First-principles data

Task: estimate the r2SCAN+rVV10 result for Se₂F [P1, no. 1].
Answer: volume per atom 20.4 Å³ per atom

Q: What does r2SCAN+U+rVV10 give for RbCdFeCl₅ [C2/c, no. 15]?
A: The volume per atom is 27.7 Å³ per atom.

Task: estimate the r2SCAN+rVV10 result for SrSnSe₂ [P4/mmm, no. 123].
Answer: volume per atom 28.7 Å³ per atom

Task: estimate the DFT (r2SCAN) result for KH₃Cl₄ [R3̄c, no. 167].
Answer: volume per atom 21.3 Å³ per atom